substitutional W on an In site near the amorphous Al2O3/amorphous In3GaZn2O8 interface, a-In3GaZn2O8 side of interface 1, d = 2.5 Å by HISS (remark: one site in one model; shallow levels aren't counted) => stable charge state at the a-In3GaZn2O8 VBM 3 e, q(EF = E_CBM), a-In3GaZn2O8 2 e
single-atom O adsorbate on the Se face of unsupported Janus 2H MoSSe monolayer by dielectric-dependent range-separated hybrid r2SCAN => favoured charge state q for EF in the middle of the gap 0.00 e, sole stable charge state 0.00 e
a-Al2O3 slab with 7.2 surface OH per nm², WCl5 adsorbed on a full inhibitor layer of (dimethylamino)trimethylsilane (bound by SiMe3(NMe2) + H* → SiC3H9* + C2H7N; 2.7 per nm²), less one molecule per cell,, supercell area 1.11 nm², p_gas = 10 Pa by transition-state theory on rev-vdW-DF2//r2SCAN+rVV10 (remark: not checked against measurements; one patch of a glass that a learned potential made; the slab has a lower form; with estimated vibrations) => log10 of the equilibrium site occupancy (fraction of sites) by the intact molecule at 400 °C, neglecting reactions -5.2
SiH2OCH(CH3)2* dissociation into SiHOCH(CH3)2* and H* on the Si-terminated C49-TiSi2(021) surface (a < c < b) by harmonic transition-state theory on rev-vdW-DF2 (remark: this method missed its lab check on barriers; the surface itself rearranges) => log10 of the backward rate constant in site⁻¹ s⁻¹ at 300 °C and unit coverages 9.0
one aluminum atom incorporated on the titanium sublattice of TiSi at 0.4 Å below the Si/Ti-terminated (210) face, axes b < c < a by BEEF-vdW on rescaled rev-vdW-DF2 geometries (remark: the same calculation in rev-vdW-DF2 missed its lab check on pure metals) => substitution energy of Al for Ti relative to bulk Al and bulk Ti 1.16 eV, ΔE_seg (this site minus the equivalent site at 5.1 Å depth) -1.53 eV
a-HfO2 slab with 6.7 surface OH per nm², (cyclopentadienyl)tris(dimethylamido)hafnium adsorbed on a full inhibitor layer of trimethoxy(propyl)silane (bound by Si(nPr)(OMe)3 + H* → SiC5H13O2* + CH4O; 2.5 per nm²), less one molecule per cell,, surface cell area 1.19 nm² by r2SCAN+rVV10 (remark: not checked against measurements; one patch of a glass that a learned potential made) => E_ads of the molecule (negative = bound) -1.06 eV
α-cristobalite SiO2(101) with 4.9 single Si-OH groups per nm², reaction O-Hf(MeCp)2(OMe)* → O-HfH(MeCp)2* + H2C=O (β-hydride elimination; following O-H* + Hf(MeCp)2Me(OMe) → O-Hf(MeCp)2(OMe)* + CH4; the grafted Hf is bonded to one O of the surface), 1.63 nm² supercell by transition-state theory on HSE06-D3(BJ)//r2SCAN+rVV10 (remark: not checked against measurements; a lower path may exist) => log10 of k in 1/s for the activated step at a temperature of 100 °C -22.4, log10 of k in 1/s for the activated step at a temperature of 200 °C -15.0, log10 of k in 1/s for the activated step at a temperature of 300 °C -10.1, log10 of k in 1/s for the activated step at a temperature of 400 °C -6.7
gas-phase dissociation InMe3(OMe2)⁻ (in loosely held pieces) → InMe3⁻ + Me2O by ωB97M-V//ωB97X-D3(BJ) (remark: not checked against measurements; the ion is at best metastable; a dipole-bound anion wouldn't show in this basis) => dissociation energy at 0 K 0.20 eV
gas-phase NH2⁺ formation via e⁻ + Co(NH2)2 → Co(NH2) + NH2⁺ + 2e⁻ by PBE0-D3(BJ)//ωB97X-D3(BJ) (remark: not checked against measurements) => thermochemical threshold at 0 K 14.63 eV
WSi2 (space group I4/mmm, #139), random distribution of interstitial hydrogen, defect-to-lattice-site ratio 12.2:100, frozen ions, orientationally averaged by PBEsol + Kubo-Greenwood (remark: not checked against measurements; the host has few or slow carriers, so it may be off severalfold) => residual resistivity ρ0 12.9 uOhm cm, concentration-normalised residual resistivity of the defects 1.1 μΩ cm per % of sites
low-density amorphous InGaZnO4 (4.75 g/cm³), O atom (bonded to 3 In; 3.12 Å from the defect) at an O vacancy holding two H (charge +2; as one H on metal and a hydroxyl; the missing O was bonded to 2 In, 1 Ga and 1 Zn; nearest metals Zn at 2.0 Å, Ga at 2.1 Å, In at 2.6 Å, In at 2.7 Å and Ga at 3.3 Å) by r²SCAN (remark: not checked against measurements; a learned potential made the glass; without the cell's charged background, about 0.2 eV higher per unit of positive charge; with the core hole its sign may differ) => initial-state oxygen 1s core-electron binding energy minus its mean value in the film without defects 0.15 eV, initial-state ΔBE(O 1s) vs. the same atom without the defect 0.23 eV
Mo substituting for Si at the coincidence interface of tetragonal MoSi2(110) with β-Si3N4(0001), one antisite atom per 0.53 nm², 3:1 coincidence of surface cells, 29.9° rotation, Si3N4 strained by 3.1% and 2.8% by r²SCAN (remark: not checked against measurements; an idealized interface, with no sites tried inside the Si3N4; the fracture surfaces are metastable; includes a transfer of charge that parted faces wouldn't have) => free-surface segregation energy from a substitutional site in bulk MoSi2 (negative if bound) (antisite atom on the Si3N4 fracture surface) -1.50 eV